Calculated properties

Cd2ZnS2Se [P3m1, trigonal], under 1.5 GPa pressure by PET-MAD-S 1.6 (machine-learned potential) → lowest zone-center optical phonon frequency (negative if imaginary) 31.42 cm⁻¹
CClAs [I4mm, tetragonal] by MACE-MPA-0+D3(BJ) (machine-learned potential) → lowest zone-center optical phonon frequency (negative if imaginary) 42.59 cm⁻¹
CrFe5Zn2 [I4/mmm, tetragonal] by PBEsol (remark: doubtful) → lowest zone-center optical phonon frequency (negative if imaginary) 151.5 cm⁻¹
CoNi5 [P-62m, hexagonal] by MEAM (force field) → lowest zone-center optical phonon frequency (negative if imaginary) 159.4 cm⁻¹
Ba2Pt3AgSn4 [P-4m2, tetragonal] by PET-OMat-S (machine-learned potential) → lowest zone-center optical phonon frequency (negative if imaginary) -28.83 cm⁻¹
RhZn7 [Fm-3m] by MACE-MPA-0 (machine-learned potential) → lowest zone-center optical phonon frequency (negative if imaginary) 84.68 cm⁻¹
Co3PtCu3 [R3m] by EAM (force field) → lowest zone-center optical phonon frequency (negative if imaginary) 40.44 cm⁻¹
LaGdNi4Ga2 [P-6m2] by r2SCAN → lowest zone-center optical phonon frequency (negative if imaginary) 54.02 cm⁻¹